DFT results

Crystal & Space group & Case & Theory & Mean in-plane tensile surface stress [N/m] \\
\hline
La3N6Ta2 (001) surface & I4/mmm & outermost layer N, subsurface La & r²SCAN & 1.2 \\
TmMn2 & P63/mmc & (0001) surface, ending in half a plane of Mn over Tm & r²SCAN & 1.2 \\